First-principles data

At the G0W0@ωB97X-D3(BJ)//ωB97X-D3(BJ) level, gaseous VO(OEt)3 (name: triethoxooxovanadium) (remark: not checked against measurements) shows a binding energy of occupied level 1, counted from the highest, with levels of like energy grouped of 10.0 eV, a binding energy of occupied level 2, counted from the highest, with levels of like energy grouped of 10.5 eV, a binding energy of occupied level 3, counted from the highest, with levels of like energy grouped of 11.1 eV, a binding energy of occupied level 4, counted from the highest, with levels of like energy grouped of 11.6 eV, a binding energy of occupied level 5, counted from the highest, with levels of like energy grouped of 12.3 eV and a binding energy of occupied level 6, counted from the highest, with levels of like energy grouped of 13.1 eV. According to G0W0@ωB97X-D3(BJ)//ωB97X-D3(BJ), gaseous Hf(NMe2)3(SMe) (name: tris(dimethylamido)(methanethiolato)hafnium) (remark: not checked against measurements) has a binding energy of occupied level 1, counted from the highest, with levels of like energy grouped of 8.1 eV, a binding energy of occupied level 2, counted from the highest, with levels of like energy grouped of 8.4 eV, a binding energy of occupied level 3, counted from the highest, with levels of like energy grouped of 8.7 eV, a binding energy of occupied level 4, counted from the highest, with levels of like energy grouped of 9.3 eV, a binding energy of occupied level 5, counted from the highest, with levels of like energy grouped of 11.2 eV and a binding energy of occupied level 6, counted from the highest, with levels of like energy grouped of 12.0 eV. According to G0W0@ωB97X-D3(BJ)//ωB97X-D3(BJ), gaseous SnMe(NH2)2 (name: diamido(methyl)tin) (remark: not checked against measurements) has a binding energy of occupied level 1, counted from the highest, with levels of like energy grouped of 7.4 eV, a binding energy of occupied level 2, counted from the highest, with levels of like energy grouped of 9.1 eV, a binding energy of occupied level 3, counted from the highest, with levels of like energy grouped of 9.7 eV, a binding energy of occupied level 4, counted from the highest, with levels of like energy grouped of 9.8 eV, a binding energy of occupied level 5, counted from the highest, with levels of like energy grouped of 10.5 eV and a binding energy of occupied level 6, counted from the highest, with levels of like energy grouped of 10.8 eV. At the G0W0@ωB97X-D3(BJ)//ωB97X-D3(BJ) level, gaseous Ru(C4H6)(CO)2 (name: (butadiene)dicarbonylruthenium) (remark: not checked against measurements) shows a binding energy of occupied level 1, counted from the highest, with levels of like energy grouped of 8.2 eV, a binding energy of occupied level 2, counted from the highest, with levels of like energy grouped of 8.6 eV, a binding energy of occupied level 3, counted from the highest, with levels of like energy grouped of 8.8 eV, a binding energy of occupied level 4, counted from the highest, with levels of like energy grouped of 9.1 eV, a binding energy of occupied level 5, counted from the highest, with levels of like energy grouped of 10.3 eV and a binding energy of occupied level 6, counted from the highest, with levels of like energy grouped of 11.8 eV. According to G0W0@ωB97X-D3(BJ)//ωB97X-D3(BJ), gaseous ZrCpF2 (name: (cyclopentadienyl)difluorozirconium) (remark: not checked against measurements) has a binding energy of occupied level 1, counted from the highest, with levels of like energy grouped of 6.8 eV, a binding energy of occupied level 2, counted from the highest, with levels of like energy grouped of 9.6 eV, a binding energy of occupied level 3, counted from the highest, with levels of like energy grouped of 9.8 eV, a binding energy of occupied level 4, counted from the highest, with levels of like energy grouped of 13.7 eV, a binding energy of occupied level 5, counted from the highest, with levels of like energy grouped of 13.8 eV and a binding energy of occupied level 6, counted from the highest, with levels of like energy grouped of 13.8 eV. According to G0W0@ωB97X-D3(BJ)//ωB97X-D3(BJ), gaseous VO(OMe)3 (name: trimethoxooxovanadium) (remark: not checked against measurements) has a binding energy of occupied level 1, counted from the highest, with levels of like energy grouped of 10.2 eV, a binding energy of occupied level 2, counted from the highest, with levels of like energy grouped of 10.8 eV, a binding energy of occupied level 3, counted from the highest, with levels of like energy grouped of 11.3 eV, a binding energy of occupied level 4, counted from the highest, with levels of like energy grouped of 11.9 eV, a binding energy of occupied level 5, counted from the highest, with levels of like energy grouped of 12.5 eV and a binding energy of occupied level 6, counted from the highest, with levels of like energy grouped of 13.3 eV. At the G0W0@ωB97X-D3(BJ)//ωB97X-D3(BJ) level, gaseous ScMe2(OH) (name: hydroxodimethylscandium) (remark: not checked against measurements) shows a binding energy of occupied level 1, counted from the highest, with levels of like energy grouped of 8.9 eV, a binding energy of occupied level 2, counted from the highest, with levels of like energy grouped of 9.6 eV, a binding energy of occupied level 3, counted from the highest, with levels of like energy grouped of 11.7 eV, a binding energy of occupied level 4, counted from the highest, with levels of like energy grouped of 13.2 eV, a binding energy of occupied level 5, counted from the highest, with levels of like energy grouped of 16.4 eV and a binding energy of occupied level 6, counted from the highest, with levels of like energy grouped of 21.0 eV. At the G0W0@ωB97X-D3(BJ)//ωB97X-D3(BJ) level, gaseous CoH(CO) (name: carbonylhydridocobalt) (remark: not checked against measurements) shows a binding energy of occupied level 1, counted from the highest, with levels of like energy grouped of 8.7 eV, a binding energy of occupied level 2, counted from the highest, with levels of like energy grouped of 8.8 eV, a binding energy of occupied level 3, counted from the highest, with levels of like energy grouped of 9.3 eV, a binding energy of occupied level 4, counted from the highest, with levels of like energy grouped of 9.8 eV, a binding energy of occupied level 5, counted from the highest, with levels of like energy grouped of 10.3 eV and a binding energy of occupied level 6, counted from the highest, with levels of like energy grouped of 10.8 eV. At the G0W0@ωB97X-D3(BJ)//ωB97X-D3(BJ) level, gaseous AlH2(NCO) (name: dihydrido(isocyanato)aluminium) shows a binding energy of occupied level 1, counted from the highest, with levels of like energy grouped of 11.1 eV. According to G0W0@ωB97X-D3(BJ)//ωB97X-D3(BJ), gaseous YCl2(NMe2) (name: dichloro(dimethylamido)yttrium) (remark: not checked against measurements) has a binding energy of occupied level 1, counted from the highest, with levels of like energy grouped of 8.8 eV, a binding energy of occupied level 2, counted from the highest, with levels of like energy grouped of 11.0 eV, a binding energy of occupied level 3, counted from the highest, with levels of like energy grouped of 11.3 eV, a binding energy of occupied level 4, counted from the highest, with levels of like energy grouped of 11.5 eV, a binding energy of occupied level 5, counted from the highest, with levels of like energy grouped of 11.8 eV and a binding energy of occupied level 6, counted from the highest, with levels of like energy grouped of 11.8 eV. At the G0W0@ωB97X-D3(BJ)//ωB97X-D3(BJ) level, gaseous SiH2(NCMe) (name: (acetonitrile)dihydridosilicon) shows a binding energy of occupied level 1, counted from the highest, with levels of like energy grouped of 7.4 eV, a binding energy of occupied level 2, counted from the highest, with levels of like energy grouped of 10.5 eV, a binding energy of occupied level 3, counted from the highest, with levels of like energy grouped of 13.5 eV, a binding energy of occupied level 4, counted from the highest, with levels of like energy grouped of 14.1 eV, a binding energy of occupied level 5, counted from the highest, with levels of like energy grouped of 17.2 eV and a binding energy of occupied level 6, counted from the highest, with levels of like energy grouped of 17.7 eV. According to G0W0@ωB97X-D3(BJ)//ωB97X-D3(BJ), gaseous SnHBr3 (name: tribromohydridotin) has a binding energy of occupied level 1, counted from the highest, with levels of like energy grouped of 11.0 eV.